Simulation summary

* clean Mo(110) + 3.6 H/nm², recoil ejection of Mo from the surface, kick along the outward normal to the Mo atom, which has 10 Mo-Mo and 1 Mo-H bonds to the surface and lies 1.07 Å below the highest atom, 0.84 nm² cell at 0 K, one trajectory after a recoil of 8.206 eV: r²SCAN molecular dynamics vertical rise Δz of Mo at 134.99 fs 3.52 angstrom, vertical rise Δz of Mo at 172.39 fs 4.01 angstrom, vertical rise Δz of Mo at 216.39 fs 4.50 angstrom